r2SCAN run on Lu2Mo2C3 (C2/m) finished: density of states within about 0.2 eV of the Fermi level = 0.299 states/eV per atom
r²SCAN+D3(BJ) run on C9H5N (P-1, no. 2), at 1 GPa (remark: doubtful) finished: mean electron mass = 2.39 electron masses
PBEsol run on HgTe (F-43m, no. 216) finished: energy relative to the P63/mmc structure = -149.3 meV/atom
mBEEF run on MgLaNi2Sb2 (P-3m1) finished: density of states within about 0.2 eV of the Fermi level = 0.497 states/eV per atom
mBJ run on SiC (P3m1, no. 156) finished: onset of strong absorption (10 per μm) = 5.570 eV, reflectance at 589 nm = 18.64 %, refractive index at 589 nm = 2.520, extinction coefficient at 589 nm = 0.000, refractive index at 193 nm = 3.816, extinction coefficient at 193 nm = 0.721 [measured: SiC (α, P63mc): refractive index = 2.55]
optB88-vdW run on ScHI2 (R3m), +1.5% shear strain between [1-100] and [0001] finished: calculated band gap = 2.09 eV
PET-OMat-S (machine-learned potential) run on CaNaSbCl6 (P312, no. 149) finished: energy of formation = -1.77 eV per atom
HSE06 run on Y4SeTe2 (R-3m, no. 166) finished: volume = 28.8 Å³ per atom
r2SCAN run on Ce2N2Cl5 (Cmmm, no. 65), at 4 GPa finished: calculated band gap = 0.00 eV
PET-OMat-S (machine-learned potential) run on InFe7N2 (Fm-3m, no. 225) finished: longitudinal speed of sound in a polycrystal = 5.729 km/s, transverse speed of sound in a polycrystal = 2.746 km/s, elastic Debye temperature = 409.4 K
r2SCAN run on KCO2H (Cmcm, no. 63), +1% biaxial strain in the (100) plane finished: volume = 13.8 Å³ per atom
MACE-MPA-0 (machine-learned potential) run on AgK2Cs3Sb2 (R-3m, no. 166) (remark: without LO-TO splitting) finished: top optical phonon = 178 cm⁻¹
HSE06 run on RaIrNiSe6 (P-6m2) finished: calculated band gap = 0.00 eV
PET-OMat-S (machine-learned potential) run on In2PdLu6 (P-62m, no. 189) (remark: without LO-TO splitting) finished: top optical phonon = 133 cm⁻¹
TASK run on Al3B3N3SbP2 (P31m, no. 157) finished: calculated band gap = 1.36 eV
r²SCAN+rVV10 run on ZnPb2O2Cl2 (C2/m, no. 12) finished: volume = 19.8 Å³ per atom